Calculations on anatase (TiO2)_16 containing 1 substitutional Si at Ti positions (SG P-4m2, σij = 0) with DFT-PBEsol (remark: not checked against measurements) yield an ω_min of the optical phonons at Γ (48-atom cell, nonanalytic term excluded) of 70 cm-1 and a maximum optical phonon frequency at Γ (48-atom cell, LO–TO splitting neglected) of 819 cm-1.
With DFT-PBEsol, we obtain for a rutile-based superlattice of TiO2 and GeO2 layered parallel to the (100) plane (layers alternately 3 and 1 cation planes thick, unstressed cell, SG P2/m) (remark: not checked against measurements) an ω_min of the optical phonons at Γ (24-atom cell, nonanalytic term excluded) of 66 cm-1 and a maximum optical phonon frequency at Γ (24-atom cell, LO–TO splitting neglected) of 797 cm-1.
With DFT-PBEsol, we obtain for anatase (TiO2)_8 containing 1 substitutional Si at Ti positions ((001) epilayer with +2% biaxial strain, sp. gr. P-42m) (remark: not checked against measurements) an ω_min of the optical phonons at Γ (24-atom cell, nonanalytic term excluded) of 40 cm-1 and a maximum optical phonon frequency at Γ (24-atom cell, LO–TO splitting neglected) of 790 cm-1.
With DFT-PBEsol, we obtain for La-doped rutile TiO2 with 2 La replacing Ti and 2 interstitial Li per 8 formula units (lowest arrangement found, stress-free, space group Ima2) (remark: not checked against measurements) an ω_min of the optical phonons at Γ (26-atom cell, nonanalytic term excluded) of 46 cm-1 and a maximum optical phonon frequency at Γ (26-atom cell, LO–TO splitting neglected) of 847 cm-1.
With DFT-PBEsol, we obtain for a (001) superlattice of rutile TiO2 and ZrO2 (2 and 2 cation planes in turn, stress-free, space group I-4) (remark: not checked against measurements) an ω_min of the optical phonons at Γ (24-atom cell, nonanalytic term excluded) of 56 cm-1 and a maximum optical phonon frequency at Γ (24-atom cell, LO–TO splitting neglected) of 784 cm-1.
With DFT-PBEsol, we obtain for rutile TiO2 (film orientation: (111), biaxial strain: +2%, SG: C2) (remark: not checked against measurements; functionals give different space groups) an ω_min of the optical phonons at Γ (24-atom cell, nonanalytic term excluded) of 32 cm-1 and a maximum optical phonon frequency at Γ (24-atom cell, LO–TO splitting neglected) of 775 cm-1.
With DFT-PBEsol, we obtain for the Ruddlesden-Popper phase Ca2TiO4 (0% biaxially strained (001) film, orthorhombic Pbca) (remark: not checked against measurements) an ω_min of the optical phonons at Γ (28-atom cell, nonanalytic term excluded) of 91 cm-1 and a maximum optical phonon frequency at Γ (28-atom cell, LO–TO splitting neglected) of 790 cm-1.
Calculations on Be-substituted rocksalt MgO (1 Be_Mg per 16-f.u. cell) ((001) epilayer with 0% biaxial strain, sp. gr. R3m) with DFT-PBEsol (remark: not checked against measurements) yield an ω_min of the optical phonons at Γ (32-atom cell, nonanalytic term excluded) of 193 cm-1 and a maximum optical phonon frequency at Γ (32-atom cell, LO–TO splitting neglected) of 686 cm-1.
Calculations on Mg-doped rutile TiO2 with 1 Mg replacing Ti and 1 O vacancy per 8 formula units (most stable configuration found, (110)-oriented film coherently strained on IrO2, Cm symmetry) with DFT-PBEsol (remark: not checked against measurements; for one orientation of the dopants; its symmetry isn't settled; a negative frequency is imaginary) yield an ω_min of the optical phonons at Γ (23-atom cell, nonanalytic term excluded) of -10 cm-1 and a maximum optical phonon frequency at Γ (23-atom cell, LO–TO splitting neglected) of 854 cm-1.
With DFT-PBEsol, we obtain for perovskite SrTiO3 ((111) film clamped to the lattice of CaRuO3, space group P-1) (remark: not checked against measurements) an ω_min of the optical phonons at Γ (20-atom cell, nonanalytic term excluded) of 45 cm-1 and a maximum optical phonon frequency at Γ (20-atom cell, LO–TO splitting neglected) of 846 cm-1.
With DFT-PBEsol, we obtain for SrTiO3 in its perovskite form (film orientation: (110), biaxial strain: -1%, space group: Cm, No. 8) (remark: not checked against measurements; its symmetry isn't settled) an ω_min of the optical phonons at Γ (20-atom cell, nonanalytic term excluded) of 25 cm-1 and a maximum optical phonon frequency at Γ (20-atom cell, LO–TO splitting neglected) of 831 cm-1.
Calculations on SrTiO3 in its perovskite form ((110) film clamped to the lattice of LaNiO3, space group Imm2) with DFT-PBEsol (remark: not checked against measurements) yield an ω_min of the optical phonons at Γ (20-atom cell, nonanalytic term excluded) of 62 cm-1 and a maximum optical phonon frequency at Γ (20-atom cell, LO–TO splitting neglected) of 849 cm-1.